First-principles data

A neutral vacancy on the O sublattice (site 1 of 2) in KNaWO2F4 (P4/nmm) (periodic cell with 36 atoms) was studied in PBEsol (remark: doubtful: the moment doesn't fit the electron count, so bands are partly filled on this k-mesh), where its total spin moment ms of the cell equals 1.419 μ_B and its largest on-site spin moment equals 0.403 μ_B.
Zn incorporated on the Ga sublattice (next to 1 In, 1 S and 2 Se) in a sheet of ordered In0.25Ga0.75Se0.75S0.25 (1 of 12 replaced) was studied in PBEsol, where its total spin moment ms of the cell equals 1 μ_B and its largest on-site spin moment equals 0.124 μ_B.
Within r2SCAN, Co substituting for Ru (next to 5 As and 1 P) in Ru2As3P (Pm) (1 in 8) is found to have a total spin moment ms of the cell of 1 μ_B and a largest on-site spin moment of 0.896 μ_B.
Within HSE06+D3(BJ), Bi incorporated on the Se sublattice (next to 1 Pt and 2 Sn) in VSn2PtSe8 (P2/m) (1 of 16 replaced) is found to have a total spin moment ms of the cell of 3.467 μ_B and a largest on-site spin moment of 1.923 μ_B.